Computed values

compound & space group & functional & remark & highest zone-center phonon [cm-1] \\
\hline
NbW2Si6 & I4/mmm & PBEsol & without LO-TO splitting & 427 \\
Zr2Ti3Ni2 & C2/m & PBEsol & without LO-TO splitting & 292 \\
RhGeO4 & Cmmm, #65 & PBEsol & without LO-TO splitting & 794 \\
SrCo2Ga2 & I4/mmm, #139 & PBEsol & without LO-TO splitting & 287 \\
Pd5AuAl6 & P2/m, #10 & PBEsol & without LO-TO splitting & 331 \\
Y6Rh5Ga & Immm, #71 & MACE-MPA-0 (machine-learned potential) & without LO-TO splitting & 174 \\
Sr2Cu2HfSe5 & C2/m, #12 & PET-OMat-S (machine-learned potential) & without LO-TO splitting & 200 \\
Cd4HgS4Te & Cm & PBEsol & without LO-TO splitting & 286 \\
Y6AlSb2 & P-62m, #189 & PBEsol & without LO-TO splitting & 285 \\
Rh3Ni7 & C2/m, #12 & MACE-MPA-0 (machine-learned potential) & without LO-TO splitting & 231 \\
Fe5Al4Si & P4/mmm & PBEsol & doubtful; without LO-TO splitting & 373 \\
TaFeRhZn & F-43m, #216 & MACE-MPA-0 (machine-learned potential) & without LO-TO splitting & 216 \\
TiFeSi & Pnma & PBEsol & without LO-TO splitting & 470 \\
Ti4Ta4W3 & C2/m, #12 & MACE-MPA-0 (machine-learned potential) & without LO-TO splitting & 212 \\
Mg5NiZn4 & P4/mmm, #123 & PET-OMat-S (machine-learned potential) & without LO-TO splitting & 295 \\
RuCo2Ni2Al5 & Amm2 & PBEsol & without LO-TO splitting & 415 \\